DFT results

formula & space group & system & method & remark & result \\
\hline
K$_{2}$SnZrSe$_{4}$ & #10 & $\mathrm{Hf_{Zr}}$ center, 1 in every 4 substituted & hybrid DFT (HSE06) & - & calculated maximum gap around the Fermi energy 0.403 eV; calculated E$_{gap}$ (HOMO-LUMO) 0.403 eV \\
PtVMoSe$_{6}$ & #8 & ultrathin sheet, 1 layer thick & rVV10 & - & E$_{form}$ -0.34 eV atom⁻¹ \\
Pt4AuSn & P21/m & - & hybrid DFT (HSE06) & - & calculated energy band gap 0.00 eV \\
Ti$_{4}$ZnN$_{2}$ & #63 & $\mathrm{Ti_{Zn}}^{0}$ center, 42-atom supercell, referenced to the pure elements & SevenNet-l3i5 (machine-learned potential) & - & E$_{f}$ 1.40 eV \\
VNiSi (100) surface & #62 & 14.8 Å thick film & hybrid DFT (HSE06) & - & calculated energy band gap 0.00 eV \\
TiCuSn$_{4}$ & #124 & $\mathrm{W_{Ti}}$ center, 1 in every 4 substituted & DFT (PBEsol) & - & energy of substitution 1.08 eV \\
1T-ZrTe2 & P-3m1 & Ag substituting for Zr, 1 in 9 & rVV10 & - & energy of substitution 3.52 eV \\
TbTlSe$_{2}$ & #166 & - & PBEsol+U+SOC & - & largest single-site spin moment (m$_{max}$) 5.853 Bohr magnetons; largest magnitude of the atomic orbital moment μ$_{L}$ 1.972 Bohr magnetons \\
SrLa$_{2}$RuO$_{6}$ & #148 & $\mathrm{Sr_{La}}^{0}$ center, 30-atom supercell & HISS & - & calculated maximum gap around the Fermi energy 2.381 eV; calculated E$_{gap}$ (HOMO-LUMO) 2.381 eV; net spin magnetic moment per cell 7 Bohr magnetons; largest single-site spin moment (m$_{max}$) 1.954 Bohr magnetons \\
RuNi$_{3}$Si$_{8}$ & #69 & $\mathrm{In_{Si}}$ center, 1 in every 16 substituted & rMS-RPBEl & doubtful: it includes the strain energy of another functional's geometry & energy of substitution 1.29 eV \\
Ag$_{2}$InBSe$_{4}$ & #82 & $\mathrm{Ga_{In}}$ center, 1 in every 4 substituted & PET-OMat-S (machine-learned potential) & - & energy of substitution -0.08 eV \\
Y3AgIn5 & P31m & neutral H interstitial, 27-atom cell, from the pure elements & DFT (LDA) & doubtful: it includes the strain energy of another functional's geometry & E$_{f}$ -0.39 eV \\
cadmium silicon phosphide chalcopyrite (110) surface & - & 10.0 Å thick film & hybrid DFT (HSE06) & - & EA 4.16 eV \\
I3 K2 Rb1 & P$\bar{3}$m1 & neutral vacancy on the Rb sublattice (VRb), 24-atom cell, from the pure elements & DFT (r2SCAN) & - & E$_{f}$ 4.76 eV \\
Mg$_{8}$In & #139 & $\mathrm{O_{i}}^{0}$ center, Mg-rich limit, 27-atom supercell & MACE-MPA-0 (machine-learned potential) & - & E$_{f}$ -4.47 eV \\
CsCl-type PdAl & - & - & DFT (r2SCAN) & - & mean atomic volume 14.2 Å^3/atom \\